DFT results

According to r2SCAN+rVV10, a gain peak (mostly the symmetric N-H stretch of weakly hydrogen-bonded NH2 bonded to N) in the infrared difference spectrum (after less before, reacting groups only, field normal to the surface, 20 cm-1 line width) of the step O-MoCl4* + N2H4 → O-MoCl3(NHNH2)* + HCl (earlier: MoCl5 binds at O-H and loses Cl as HCl) on α-cristobalite SiO₂(101) surface with 4.9 single silanol groups per nm² (1.6 nm² cell) (remark: such values missed their lab check in r2SCAN+rVV10; the product may have lower forms) has a harmonic wavenumber of 3428 cm-1.